DFT results

Formula & Space group & Theory & Remark & Result \\
\hline
Fm-3m BaS(100) on Fm-3m SrF2(110) & - & r2SCAN+rVV10 & - & work of separation 0.428 J/m²; shortest distance across 2.85 Å; interface dipole 0.678 eV \\
Fm-3m PbS(111) on P-3m1 CaCd2P2(0001) & - & r2SCAN+rVV10 with HSE06 band edges & - & valence offset (film less substrate) -0.112 eV; conduction offset (film less substrate) -1.29 eV \\
Ta (110) grown on Sb$_{2}$Te$_{2}$Se (0001) & - & r2SCAN+rVV10 & this method failed a lab check: work of separation & work of separation 2.14 J/m² \\
ErYAl$_{2}$O$_{6}$ & Pmc2$_{1}$, No. 26 & r2SCAN & - & work of adhesion to Al(001) by r2SCAN 1.14 J/m²; energy of the interface with Al(001) by r2SCAN 1.77 J/m²; wetting ratio with Al(001) by r2SCAN 0.53 \\
Amm2 BaTiO3(100) on Pa-3 RuTe2(100) & - & r2SCAN+rVV10 with HSE06 band edges & - & valence offset (film less substrate) -1.51 eV; conduction offset (film less substrate) 1.30 eV \\
Ca$_{4}$Sb$_{2}$O (001) grown on SrO (100) & - & r2SCAN+rVV10 & - & work of separation 0.567 J/m²; shortest distance across 2.36 Å; interface dipole 2.44 eV \\
Lu$_{5}$Ga$_{3}$ & P6$_{3}$/mcm, No. 193 & r2SCAN & - & work of adhesion to sapphire(0001) by r2SCAN 2.50 J/m²; wetting ratio with sapphire(0001) by r2SCAN 1.01 \\
P21/c Ca3WO6(001) on Pnnm RuSb2(010), fit 4 & - & r2SCAN+rVV10 with HSE06 band edges & - & valence offset (film less substrate) -3.47 eV; conduction offset (film less substrate) 0.626 eV \\
NiSi$_{3}$P$_{4}$ (102) grown on MgNb$_{2}$O$_{6}$ (010) & - & r2SCAN+rVV10 & - & work of separation 0.838 J/m²; shortest distance across 1.63 Å; interface dipole 0.897 eV \\
Ag2GaAlTe4 & I-4 & r2SCAN & - & bulk modulus 47 GPa \\
BaSe (100) grown on CuGaSe$_{2}$ (110) & - & r2SCAN+rVV10 & - & work of separation 0.434 J/m²; shortest distance across 2.42 Å; interface dipole -1.72 eV \\
SrHBr (001) grown on BaSnO$_{3}$ (100), coincidence cell 2 & - & r2SCAN+rVV10 with HSE06 band edges & - & valence offset (film less substrate) -0.407 eV; conduction offset (film less substrate) 1.78 eV \\
Pnma IrSi(010) on P4/nmm LaOF(100) & - & r2SCAN+rVV10 & this method failed a lab check: work of separation & work of separation 1.31 J/m² \\
InS (101) grown on Ba$_{3}$Nb$_{2}$O$_{8}$ (0001) & - & r2SCAN+rVV10 & - & work of separation 0.785 J/m²; shortest distance across 2.26 Å; interface dipole 3.55 eV \\
Cu (111) grown on BaTe$_{2}$ (100) & - & r2SCAN+rVV10 & - & shortest distance across 2.57 Å; interface dipole 0.718 eV \\
NiAl (111)/Sr$_{3}$P$_{2}$O$_{8}$ (0001) interface & - & r2SCAN+rVV10 with HSE06 band edges & this method failed a lab check: a barrier's change between two metals on one substrate & electron barrier 4.21 eV; hole barrier 3.33 eV \\
I4/mmm In(001) on Cmcm Nb2B3(111), fit 2 & - & r2SCAN+rVV10 & - & work of separation 2.09 J/m²; shortest distance across 2.39 Å; contact potential -0.184 eV \\
Sr$_{2}$B$_{2}$O$_{5}$ (101) grown on YAlO$_{3}$ (001), coincidence cell 3 & - & r2SCAN+rVV10 & - & work of separation 1.21 J/m²; shortest distance across 1.52 Å; interface dipole -3.56 eV \\
Fm-3m CaTe(100) on P-4m2 HgCdTe2(001) [zincblende (100)] & - & r2SCAN+rVV10 with HSE06 band edges & - & valence offset (film less substrate) -0.218 eV; conduction offset (film less substrate) 1.37 eV \\
Immm Sr2PdO3(001) on Fd-3m Si(110) & - & r2SCAN+rVV10 & - & work of separation 1.08 J/m²; shortest distance across 1.62 Å; interface dipole -2.46 eV \\
K$_{3}$AuO (110) grown on B (01$\bar{1}$2) & - & r2SCAN+rVV10 with HSE06 band edges & - & valence offset (film less substrate) -0.361 eV; conduction offset (film less substrate) -1.01 eV \\
Pnma TlAgTe(100) on Fd-3m MgSc2S4(100) & - & r2SCAN+rVV10 with HSE06 band edges & - & valence offset (film less substrate) 1.97 eV; conduction offset (film less substrate) 0.239 eV \\
Pd (111) grown on Sb$_{2}$Te (0001) & - & r2SCAN+rVV10 & - & work of separation 2.21 J/m²; shortest distance across 2.46 Å; contact potential 0.904 eV \\
LaAl0.75Sc0.25O3/AgTa0.5Sb0.5O3 on LaAl0.75Sc0.25O3(001) & - & a dielectric-dependent hybrid+SOC & this method failed a lab check: barrier for electrons & electron barrier from the first layer into the second -1.68 eV \\
Ag (111)/LiNbO$_{2}$ (0001) interface & - & r2SCAN+rVV10 with HSE06 band edges & this method failed a lab check: a barrier's change between two metals on one substrate & electron barrier 2.17 eV; hole barrier 0.186 eV \\
NbSe$_{2}$ (0001) grown on CsHgF$_{3}$ (110) & - & r2SCAN+rVV10 & this method failed a lab check: work of separation & work of separation 0.268 J/m² \\
Ag (110)/ZrS$_{3}$ monolayer contact & - & r2SCAN+rVV10 & - & unrelaxed work of separation 0.702 J/m²; spacing 2.47 Å; work function of the contact 4.16 eV; change of vacuum level on adding the sheet 0.532 eV \\
Ir (111)/trigonal La$_{2}$O$_{3}$ (0001) interface, coincidence cell 2 & - & r2SCAN+rVV10 with HSE06 band edges & this method failed a lab check: a barrier's change between two metals on one substrate & electron barrier 2.90 eV; hole barrier 2.37 eV \\
TaP (103)/KSmS$_{2}$ (10$\bar{1}$4) interface, coincidence cell 2 & - & r2SCAN+rVV10 with HSE06 band edges & this method failed a lab check: a barrier's change between two metals on one substrate; 4f levels left out & electron barrier 1.37 eV; hole barrier 1.72 eV \\
monolayer GaS on TiN(100) & - & r2SCAN+rVV10 & - & unrelaxed work of separation 0.719 J/m²; spacing 2.76 Å; work function of the contact 2.87 eV; change of vacuum level on adding the sheet 0.965 eV \\
Rh$_{2}$ZnSi & Fm$\bar{3}$m, No. 225 & r2SCAN+rVV10 & - & work of adhesion to Cu(111) by r2SCAN+rVV10 3.05 J/m²; wetting ratio with Cu(111) by r2SCAN+rVV10 0.819 \\
NdTe (100) grown on Nb$_{5}$Si$_{3}$ (100) & - & r2SCAN+rVV10 & - & work of separation 2.00 J/m²; shortest distance across 2.91 Å; contact potential -1.32 eV \\